{"formula": "BaIn2P2", "sg": "P2/m, no. 10", "xc": "r2SCAN+rVV10", "mean Bader charge on barium atoms [e]": 1.35, "mean Bader charge on indium atoms [e]": 0.60, "mean Bader charge on phosphorus atoms [e]": -1.28}
{"formula": "LaIrPt", "sg": "Imma, no. 74", "xc": "r²SCAN", "mean Bader charge on lanthanum atoms [e]": 1.50, "mean Bader charge on iridium atoms [e]": -0.73, "mean Bader charge on platinum atoms [e]": -0.77}
{"formula": "C10H19NO", "sg": "P21, no. 4", "xc": "r2SCAN+rVV10", "mean Bader charge on carbon atoms [e]": 0.20, "mean Bader charge on hydrogen atoms [e]": 0.03, "mean Bader charge on oxygen atoms [e]": -1.27, "mean Bader charge on nitrogen atoms [e]": -1.31}
{"formula": "ZrPd6Pt5", "sg": "Immm, no. 71", "xc": "r²SCAN", "mean Bader charge on zirconium atoms [e]": 1.88, "mean Bader charge on palladium atoms [e]": -0.06, "mean Bader charge on platinum atoms [e]": -0.30}